Computed values

AlW$_4$Mo$_5$ [No. 123] by EAM (force field) (remark: without LO-TO splitting) -> maximum zone-center phonon frequency (no LO-TO splitting) 273 1/cm